1. K2PdBr4Cl2 (C2/m, monoclinic): r2SCAN+rVV10 shifted to the HSE06 gap calculated onset above band gap 0.60 eV, onset of direct absorption at 10 per μm 2.34 eV, direct absorption at 589 nm 2.3 per μm, efficiency of an ideal solar cell 0.5 μm thick by direct absorption 14.9 %
2. Tl2CuCoO4 (Fddd, orthorhombic): r2SCAN+U+rVV10 shifted to the HSE06 gap calculated onset above band gap 0.13 eV, onset of direct absorption at 10 per μm 3.20 eV, direct absorption at 589 nm 5.9 per μm, efficiency of an ideal solar cell 0.5 μm thick by direct absorption 25.0 %